DFT results

Crystal; Space group; Case; Theory; Remark; Energy of substitution [eV]
InGaAl2N4; P-42m; Hg substituting for Al, 1 in 8; PET-OMat-S (machine-learned potential); -; 5.83
AlGa; Pm; Cd substitutional on Al (next to 8 Al and 4 Ga), site fraction 1/16; PW91; doubtful: it includes the strain energy of another functional's geometry; 0.39
Hf3CN2; P-3m1; B substituting for N, 1 in 8; DFT (PBEsol); -; 2.64
OsAgS3; R3c; Ir substituting for Os, 1 in 6; PET-OMAD-S (machine-learned potential); -; -0.37
W2S2SeTe; P3m1; Nb substitutional on W (next to 3 S and 3 Te), site fraction 1/8; PET-OMat-S+D3(BJ) (machine-learned potential); -; -1.04
Ge2SiN4; Pm; Al substitutional on Ge (site 2 of 4), site fraction 1/8; DFT (PBE); doubtful: it includes the strain energy of another functional's geometry; -1.53
MoS2; -; Re substitutional on Mo in a sheet, site fraction 1/12; RPBE; doubtful: it includes the strain energy of another functional's geometry; 1.80
TiGeO4; Cmmm; Pd substituting for Ge, 1 in 4; DFT (r2SCAN); doubtful; 4.04
MoSi2; Fmmm; Mn substitutional on Mo, +0.75% (110) epitaxial strain, dopant fraction 1/9; DFT (PBE); -; 1.04
Zr3CN; R-3; Hf substitutional on Zr, site fraction 1/18; DFT (r2SCAN); -; 0.02
Ge7Si3; Cm; As substitutional on Ge (site 1 of 7), site fraction 1/21; revPBE; doubtful: it includes the strain energy of another functional's geometry; 0.52
Al2GaPAs2; Cm; Te substitutional on P, site fraction 1/6; r2SCAN+D3(BJ)-ATM; doubtful; 1.66
AlIn3O6; R3; Cd substitutional on In (site 1 of 3), site fraction 1/12; PW91; doubtful: it includes the strain energy of another functional's geometry; 2.57
ZrTi2C3; P-3m1; B substituting for C (next to 3 Ti and 3 Zr), 1 in 12; DFT (PBE); -; 1.14
W2SSe3; P3m1; Bi substitutional on W (next to 3 S and 3 Se), site fraction 1/8; PBE+D3(BJ); -; 5.08
MoPI; P6_3mc; Se substitutional on I, site fraction 1/8; PET-OMat-S (machine-learned potential); doubtful: it includes the strain energy of another functional's geometry; -1.31